Calculated properties

According to r²SCAN, hexagonal LaNb3Ga2B4 (P-6m2) has a total magnetic moment per atom of 0.00 Bohr magnetons per atom. At the r²SCAN level, monoclinic Mn4Si3 (P21/c) shows a largest site-resolved magnetic moment of 3.17 Bohr magnetons, a volume magnetization μ_0M of 1.36 T, a magnitude of the spin polarization at the Fermi level of 15 % and a min(E_non-FM) − E_FM of 12 meV per magnetic atom. At the r2SCAN+rVV10 level, cubic K4Ag18Te11 (Fm-3m) shows a theoretical density of 7.14 g cm⁻³, an energy relative to competing phases of -9 meV per atom, a cohesive energy (E_coh) of 3.02 eV per atom and an electronic density of states at the Fermi level N(E_F) of 0.02 per eV per atom. According to r²SCAN, a (211)-oriented orthorhombic Ga2O3 surface (Pbcn) has a specific surface energy of 1.34 J/m^2.